Crystal, Space group, Theory, Result
RbScGa2Cl6, R3, r²SCAN+rVV10, formation energy -1.75 eV/atom
Nb4SiC2S, P-6m2, r2SCAN, quadrupole coupling size (S) 5.32 MHz; highest NQR line (S) 2.66 MHz
C3H8ON2, P21212, r²SCAN+rVV10, field gradient Vzz (O) -12.0 ×10²¹ V/m²; field gradient's asymmetry (O) 0.93; quadrupole coupling size (O) 7.46 MHz; highest NQR line (O) 1.99 MHz; field gradient Vzz (N) -9.54 ×10²¹ V/m²; field gradient's asymmetry (N) 0.29
C16H13ClN2S, P-1, r²SCAN+rVV10, shear modulus 5.1 GPa; Young's modulus 13.2 GPa; Poisson ratio 0.30; density 1.50 g/cm³; hydrostatic bulk modulus 9.7 GPa; universal anisotropy index 7.6
LaNiN3, C2/m, r2SCAN, "electrons per atom (filled shells, N 2p) 3.3; band centre from the valence band top (filled shells, N 2p) -5.66 eV"
RhIr4, R-3m, r2SCAN, computed band gap with spin-orbit coupling 0.00 eV
VFe2Pd6, C2/m, r2SCAN, plasma frequency 3.73 eV; rms Fermi velocity 3.17 ×10⁵ m/s; resistivity times mean free path 14.6 ×10⁻¹⁶ Ω m²; lowest plasma frequency 3.38 eV; highest plasma frequency 4.07 eV; resistivity times mean free path along best axis 13.2 ×10⁻¹⁶ Ω m²
La2Ir4AsP3, P-4m2, r2SCAN, states at Fermi level with spin-orbit coupling 0.49 per eV per atom
RbKSeS, P3m1, r²SCAN+rVV10, electron density of states mass 0.63 m_e; effective density of conduction states at 300 K 1.2e+19 per cm³; distance to the next conduction band 2.27 eV; hole mass 2.3 m_e; hole density of states mass 3.9 m_e; effective density of valence states at 300 K 2e+20 per cm³
ordered Hg0.5Cd0.5S, Pna21, r²SCAN+rVV10 shifted to the HSE06 gap, refractive index at 589 nm (along a) 2.64; refractive index at 589 nm (along b) 2.65; refractive index at 589 nm (along c) 2.68
CsCrSnF6, Cm, r²SCAN+U, electron effective mass 6.30 m_e
K2MgMo2O8·2H2O, P-1, r2SCAN, elastic constant (C24) 6.7 GPa; elastic constant (C25) 0.9 GPa; elastic constant (C26) 10.4 GPa; elastic constant (C34) 3.4 GPa; elastic constant (C35) -3.9 GPa; elastic constant (C36) 0.1 GPa